amorphous In-Ga oxide (In:Ga = 2:1), H atom (neighbours In at 1.78 Å (which has 4 O), In at 2.00 Å (4 O); nearest O at 2.22 and 2.64 Å) at interstitial H (charge -1; as H on metal; nearest metals In at 1.8 Å, In at 2.0 Å, Ga at 2.4 Å, Ga at 3.3 Å and Ga at 3.6 Å) | r²SCAN (remark: such values missed their lab check, which had only other elements; a learned potential made the glass; usually not the lowest form at this charge) | quadrupole coupling C_Q of ²H: 0.048 MHz | field-gradient asymmetry η: 0.80
Ga-Zn-O in the amorphous phase (Ga:Zn at. ratio 1:5), H atom (neighbours Zn at 1.78 Å (which has 3 O), Zn at 1.79 Å (3 O), Zn at 1.92 Å (3 O); nearest O at 2.92 and 2.93 Å) at an O vacancy holding two H (charge 0; as two H on metals; the missing O was bonded to 4 Zn; nearest metals Zn at 1.6 Å, Zn at 2.1 Å, Zn at 2.1 Å, Zn at 2.7 Å and Zn at 3.5 Å) | LAK on r²SCAN geometries (remark: such values missed their lab check, which had only other elements; a learned potential made the glass; includes a lasting rearrangement of the glass) | quadrupole coupling C_Q of ²H: -0.040 MHz | field-gradient asymmetry η: 0.72
Ga-Zn-O in the amorphous phase (Ga:Zn at. ratio 1:1), H atom (of a hydroxyl; nearest O at 0.969 and 2.42 Å; its O has Zn at 1.91 Å (which has 4 O), Zn at 1.99 Å (3 O)) at interstitial H (charge -1; as a hydroxyl; nearest metals Zn at 2.5 Å, Zn at 2.6 Å, Zn at 3.0 Å, Ga at 3.0 Å and Zn at 3.2 Å) | LAK on r²SCAN geometries (remark: such values missed their lab check, which had only other elements; a learned potential made the glass; metals trap two of the electrons) | quadrupole coupling C_Q of ²H: 0.294 MHz | field-gradient asymmetry η: 0.04
a-InGaZnO4 obtained at a quenching rate of 3 K ps⁻¹, H atom (neighbours In at 1.76 Å (which has 5 O), Zn at 2.22 Å (5 O); nearest O at 2.57 and 2.79 Å) at an O vacancy holding two H (charge 0; as two H on metals; the missing O was bonded to 2 In and 2 Zn; nearest metals In at 2.0 Å, Zn at 2.0 Å, Zn at 2.2 Å, In at 2.7 Å and Ga at 3.3 Å) | LAK on r²SCAN geometries (remark: such values missed their lab check, which had only other elements; a learned potential made the glass) | quadrupole coupling C_Q of ²H: 0.060 MHz | field-gradient asymmetry η: 0.16
Ga-Zn-O in the amorphous phase (Ga:Zn at. ratio 5:1), H atom (of a hydroxyl; nearest O at 0.974 and 2.01 Å; its O has Ga at 1.92 Å (which has 4 O), Ga at 2.17 Å (5 O)) at interstitial H (charge -1; as a hydroxyl; nearest metals Ga at 2.5 Å, Ga at 2.8 Å, Ga at 2.8 Å, Ga at 2.8 Å and Zn at 3.2 Å) | HSE06 on r²SCAN geometries (remark: such values missed their lab check, which had only other elements; a learned potential made the glass; metals trap two of the electrons) | quadrupole coupling C_Q of ²H: 0.268 MHz | field-gradient asymmetry η: 0.08
amorphous indium gallium zinc oxide with an atomic ratio of In:Ga:Zn = 1:4:1, H atom (neighbours Ga at 1.80 Å (which has 4 O), In at 1.92 Å (4 O); nearest O at 2.46 and 2.50 Å) at interstitial H (charge -1; as H on metal; nearest metals Ga at 1.8 Å, In at 1.9 Å, Ga at 2.8 Å, Ga at 3.0 Å and Zn at 3.2 Å) | LAK on r²SCAN geometries (remark: such values missed their lab check, which had only other elements; a learned potential made the glass; usually not the lowest form at this charge; the sign means little, as η is near 1) | quadrupole coupling C_Q of ²H: 0.035 MHz | field-gradient asymmetry η: 0.89
amorphous indium gallium zinc oxide with an atomic ratio of In:Ga:Zn = 1:1:2, H atom (of a hydroxyl; nearest O at 0.989 and 1.80 Å; its O has Zn at 2.10 Å (which has 4 O), Zn at 2.13 Å (4 O), In at 2.19 Å (5 O)) at interstitial H (charge -1; as a hydroxyl; nearest metals Zn at 2.5 Å, Zn at 2.6 Å, Ga at 2.7 Å, In at 2.9 Å and Zn at 3.0 Å) | r²SCAN (remark: such values missed their lab check, which had only other elements; a learned potential made the glass; metals trap two of the electrons, and in HSE06 such forms are almost never as stable as charge +1; includes a lasting rearrangement of the glass) | quadrupole coupling C_Q of ²H: 0.225 MHz | field-gradient asymmetry η: 0.02
amorphous indium gallium zinc oxide with an atomic ratio of In:Ga:Zn = 2:1:1, H atom (neighbours Ga at 1.57 Å (which has 3 O), Ga at 2.02 Å (4 O); nearest O at 2.52 and 2.52 Å) at an O vacancy holding one H (charge -1; as H on metal; the missing O was bonded to 1 In and 2 Ga; nearest metals Ga at 1.9 Å, Ga at 2.0 Å, In at 2.3 Å, In at 3.0 Å and Zn at 3.5 Å) | r²SCAN (remark: such values missed their lab check, which had only other elements; a learned potential made the glass; it may ionize in a larger cell; metals trap two of the electrons, and in HSE06 such forms are almost never as stable as charge +1) | quadrupole coupling C_Q of ²H: 0.085 MHz | field-gradient asymmetry η: 0.11
amorphous indium gallium zinc oxide with an atomic ratio of In:Ga:Zn = 3:2:1, H atom (neighbours In at 1.71 Å (which has 4 O); nearest O at 2.51 and 2.81 Å) at an O vacancy with one H 2.8 Å away (charge -1; as H on metal; the missing O was bonded to 4 In; the metals nearest to the vacant site are In at 1.7 Å, In at 2.0 Å, In at 2.2 Å, In at 2.4 Å and Ga at 3.4 Å) | r²SCAN (remark: such values missed their lab check, which had only other elements; a learned potential made the glass; it may ionize in a larger cell; metals trap two of the electrons, and in HSE06 such forms are almost never as stable as charge +1) | quadrupole coupling C_Q of ²H: 0.062 MHz | field-gradient asymmetry η: 0.03
amorphous indium gallium zinc oxide with an atomic ratio of In:Ga:Zn = 2:1:3, H atom (of a hydroxyl; nearest O at 1.037 and 1.49 Å; its O has Zn at 2.06 Å (which has 4 O), In at 2.08 Å (5 O), Zn at 2.14 Å (5 O)) at interstitial H (charge +1; as a hydroxyl; nearest metals In at 2.4 Å, Zn at 2.4 Å, Zn at 2.5 Å, Zn at 2.6 Å and Zn at 2.7 Å) | LAK on r²SCAN geometries (remark: such values missed their lab check, which had only other elements; a learned potential made the glass) | quadrupole coupling C_Q of ²H: 0.116 MHz | field-gradient asymmetry η: 0.15
In-Ga-O in the amorphous phase (In:Ga at. ratio 3:1), H atom (neighbours Ga at 1.65 Å (which has 4 O), In at 1.81 Å (5 O); nearest O at 2.44 and 2.47 Å; H at 2.08 Å) at an O vacancy holding two H (charge 0; as two H on metals; the missing O was bonded to 3 In and 1 Ga; nearest metals Ga at 2.1 Å, In at 2.2 Å, In at 2.2 Å, In at 2.3 Å and In at 3.6 Å) | HSE06 on r²SCAN geometries (remark: such values missed their lab check, which had only other elements; a learned potential made the glass) | quadrupole coupling C_Q of ²H: 0.084 MHz | field-gradient asymmetry η: 0.30
In-Zn-O in the amorphous phase (In:Zn at. ratio 1:5), H atom (neighbours Zn at 1.74 Å (which has 3 O), In at 2.00 Å (5 O); nearest O at 2.67 and 2.87 Å) at an O vacancy holding one H (charge +1; as H on metal; the missing O was bonded to 2 In and 1 Zn; nearest metals Zn at 2.0 Å, In at 2.1 Å, In at 2.5 Å, Zn at 2.8 Å and Zn at 3.2 Å) | LAK on r²SCAN geometries (remark: such values missed their lab check, which had only other elements; a learned potential made the glass) | quadrupole coupling C_Q of ²H: 0.056 MHz | field-gradient asymmetry η: 0.17